Simulation summary

We ran r²SCAN on hexagonal YbMgGa (No. 189) and found that its density is 6.46 g/cm³, its energy above competing phases is -48 meV/atom, its cohesive energy is 2.65 eV/atom and its states at Fermi level is 1.09 per eV per atom. We ran r²SCAN on orthorhombic RhPS (No. 29) and found that its density is 6.06 g/cm³, its energy above competing phases is -215 meV/atom and its cohesive energy is 4.80 eV/atom. As measured, RhPS (pyrite type) has a density of 6.14 g/cm³ (298 K, X-ray density). We ran r²SCAN+rVV10 on zircon-type lutetium orthovanadate (No. 141) and found that its density is 6.35 g/cm³, its energy above competing phases is -200 meV/atom and its cohesive energy is 6.78 eV/atom. As measured, it has a density of 6.23 g/cm³ (zircon type). When Heusler CuAuZn2 (Fm-3m) is calculated with r²SCAN, the density is 11.47 g/cm³, the energy above competing phases is 16 meV/atom and the states at Fermi level is 0.23 per eV per atom. We ran r²SCAN+rVV10 on hexagonal CaTaN2 (No. 194) and found that its density is 8.70 g/cm³, its energy above competing phases is 58 meV/atom, its cohesive energy is 6.49 eV/atom and its states at Fermi level is 0.28 per eV per atom. When tetragonal Ca2TiO4 (No. 138) is calculated with r²SCAN, the density is 3.68 g/cm³, the energy above competing phases is 25 meV/atom and the cohesive energy is 6.25 eV/atom. We ran r²SCAN+rVV10 on cubic barium fluoride and found that its density is 4.97 g/cm³, its energy above competing phases is -835 meV/atom and its cohesive energy is 5.56 eV/atom. In the lab, it shows a density of 4.89 g/cm³ (undoped) and a cohesive energy of 5.31 eV per atom (heats of formation). When tetragonal NaSmNiO4 (No. 107) is calculated with r²SCAN, the density is 6.20 g/cm³, the energy above competing phases is 70 meV/atom and the states at Fermi level is 0.11 per eV per atom.